Simulation summary

According to DFT-r2SCAN, Ga2FeMn (space group I4/mmm) (elements: metals) has a formation energy of the most stable exchange antisite pair of 0.03 eV.